Within PBEsol, Rh7Cd [Fm-3m] (remark: without LO-TO splitting) is found to have a highest-frequency Γ mode without LO–TO splitting of 259 cm-1. Fe6Sc2N [P4/mmm] was studied in PET-OMat-S (machine-learned potential) (remark: without LO-TO splitting), where its highest-frequency Γ mode without LO–TO splitting equals 506 cm-1. Within HSE06, TiAu2Al [P4/mmm] (remark: without LO-TO splitting) is found to have a highest-frequency Γ mode without LO–TO splitting of 263 cm-1. Within MACE-MPA-0 (machine-learned potential), NbNi4Pd2Zn [P-4m2] (remark: without LO-TO splitting) is found to have a highest-frequency Γ mode without LO–TO splitting of 226 cm-1.